First-principles data

A substitutional Ga dopant adjacent to a substitutional S dopant (Ga_Ge–S_Ge) in diamond-cubic Ge (at the measured lattice, charge 0, spin 1/2, about C3v symmetry, nucleus: Ge with 4 Ge at 2.45 Å, 6.11 Å from the atom with the most spin, mean of 6 alike) was studied in PBEsol on HSE06 geometries (remark: the cell is far too small for this state; sensitive to the k-mesh; the isotropic part lacks core polarization), where its a_iso(⁷³Ge) equals -16.6 MHz and its ⁷³Ge anisotropic hf coupling A_aniso (A∥ = A_iso + 2A_aniso) equals -0.33 MHz.
Within r2SCAN on HSE06 geometries, N substituting for O adjacent to N substituting for O (N_O–N_O) in α-quartz GeO2 (charge +1, spin 1/2, about C1 symmetry, nucleus: Ge with 3 O at 1.71 to 1.74 Å and 1 N at 1.92 Å, 2.72 Å from the atom with the most spin) (remark: the isotropic part lacks core polarization) is found to have an a_iso(⁷³Ge) of 7.76 MHz and a ⁷³Ge anisotropic hf coupling A_aniso (A∥ = A_iso + 2A_aniso) of 0.43 MHz.